compound  space group  method  E$_{f}$ [eV per atom]  lab value
UO2Br2  Pnma  r2SCAN meta-GGA  -2.4  UO2Br2 (phase not stated): formation enthalpy = -2.399 eV/atom (298 K)
C18H19BrO2  P21  r2SCAN+rVV10  -0.1  -
ZnIn$_{2}$Te$_{3}$S  P1, #1  r2SCAN+rVV10  -0.5  -
Hf$_{2}$Co$_{2}$Sn  Cmmm, #65  r2SCAN meta-GGA  -0.3  -
FeRhIr3  P-1  r2SCAN meta-GGA  0.0  -
CsCdSb  P4/nmm  r2SCAN+rVV10  -0.5  -
Ti$_{3}$AuC  P2$_{1}$/m, #11  r2SCAN meta-GGA  -0.6  -
BaLa$_{3}$In$_{2}$  Pm, #6  r2SCAN meta-GGA  -0.5  -